First-principles data

We ran PBE on the (11-20) surface of CdSe (P63/mmc) (6.1 Å film) and found that its γ_surf is 0.24 J m⁻². We ran HSE06 on an orthorhombic CsNC(0 1 0) slab (Amm2, #38) (17.2 Å thick layer) and found that its computed minimum direct band gap is 6.190 eV. We ran PBE on Rh3Ni2 (C2/m) and found that its a is 8.672 Å, its b-axis lattice constant is 2.671 Å, its unit-cell parameter c is 6.439 Å, its theoretical density is 10.96 g/cc, its average nearest-neighbor distance ⟨d_NN⟩ is 2.588 Å and its lattice parameter β (conventional cell) is 120.0 °. When the (110) surface of NbVO4 (I41md) (4.7 Å film) is calculated with r²SCAN, the ionisation energy is 5.46 eV. When a hexagonal BiPd(11-20) slab (P6₃/mmc, #194) (6.5 Å thick layer) is calculated with PBE, the near-Fermi-level density of states (DOS, window half-width ≈ 0.2 eV) is 0.824 states/eV per atom. When the (110) surface of NiAg2Al3 (P4/mmm) (8.4 Å film) is calculated with PBE, the electron work function is 4.56 eV. We ran PBE on orthorhombic FeIr₂Ni₄Ge (Pmmm, #47) (at a (100) biaxial strain of -0.5%, indices referred to the ordered structure's axes) and found that its near-Fermi-level density of states (DOS, window half-width ≈ 0.4 eV) is 0.905 states/eV per atom, its spin polarization near E_F is -16.73 % and its maximum local spin moment is 2.863 μB. We ran PBE on a delta′-niobium mononitride(11-20) slab (5.9 Å thick layer) and found that its near-Fermi-level density of states (DOS, window half-width ≈ 0.2 eV) is 0.709 states/eV per atom.